Computed values

Within a mean-field microkinetic model on r2SCAN+rVV10//rev-vdW-DF2 (worse than guessing on published processes), Ru-on-Ru(0001) thermal ALD with Ru(C5H4Et)2, CH3CH2I and H2 dosed in that order (doses: 10 Pa for 2 s then 100 Pa for 10 s then 100 Pa for 10 s, with 5 s purges) (remark: this model missed its lab check; the model has no sink for the precursor's carbon, so any that stays limits growth; no growth of Ru, with solid C favoured; that may be false, as this functional puts deposition too far uphill) is found to have a net Ru loading per cycle at T = 100 °C of 0.00 atoms/nm², a net Ru loading per cycle at T = 200 °C of 0.00 atoms/nm² and a net Ru loading per cycle at T = 300 °C of 0.055 atoms/nm².